| Crystal | Space group | Theory | Result |
|---|---|---|---|
| Ag3GeBr2F6 | C2/m | r2SCAN meta-GGA | modulus of the bromine nuclear quadrupole coupling e²Qq/h 168 MHz; highest-frequency Br NQR line 84.4 MHz |
| BaCo2S3 | Cmcm | r2SCAN meta-GGA | modulus of the cobalt nuclear quadrupole coupling e²Qq/h 33.4 MHz; highest-frequency Co NQR line 7.04 MHz |
| BiAcLaN | P4/nmm, #129 | r2SCAN+rVV10 | modulus of the nitrogen nuclear quadrupole coupling e²Qq/h 0.587 MHz; highest-frequency N NQR line 0.440 MHz |
| KSb4F13 | I-4 | r2SCAN meta-GGA | modulus of the antimony nuclear quadrupole coupling e²Qq/h 481 MHz; highest-frequency Sb NQR line 144 MHz |
| BiCa4S2 | Cmcm, #63 | r2SCAN+rVV10 | modulus of the sulfur nuclear quadrupole coupling e²Qq/h 2.90 MHz; highest-frequency S NQR line 1.47 MHz |
| C8H5BF3IO4 | P-1, #2 | r2SCAN+rVV10 | modulus of the iodine nuclear quadrupole coupling e²Qq/h 2430 MHz; highest-frequency I NQR line 659 MHz |
| AlGa6In2 | Cmmm, #65 | r2SCAN meta-GGA | modulus of the aluminum nuclear quadrupole coupling e²Qq/h 3.70 MHz; highest-frequency Al NQR line 1.10 MHz |
| Al2IrSr | Cmcm, #63 | r2SCAN meta-GGA | modulus of the aluminum nuclear quadrupole coupling e²Qq/h 14.4 MHz; highest-frequency Al NQR line 4.33 MHz |
| Sn3Pd4Ba2Ge | P-4m2, #115 | r2SCAN meta-GGA | modulus of the germanium nuclear quadrupole coupling e²Qq/h 43.0 MHz; highest-frequency Ge NQR line 7.16 MHz |
| Au4InGe | C2/m | r2SCAN meta-GGA | modulus of the germanium nuclear quadrupole coupling e²Qq/h 34.8 MHz; highest-frequency Ge NQR line 5.34 MHz |
| MnZrAs2O8 | I-4m2, #119 | r2SCAN+U | modulus of the zirconium nuclear quadrupole coupling e²Qq/h 1.47 MHz; highest-frequency Zr NQR line 0.441 MHz |
| CuNiMn2N | P4/mmm, #123 | r2SCAN meta-GGA | modulus of the copper nuclear quadrupole coupling e²Qq/h 3.36 MHz; highest-frequency Cu NQR line 1.68 MHz; main component Vzz of the EFG tensor at N 1.11 ×10²¹ V/m²; ηQ(N) 0.00; modulus of the nitrogen nuclear quadrupole coupling e²Qq/h 0.547 MHz; highest-frequency N NQR line 0.411 MHz |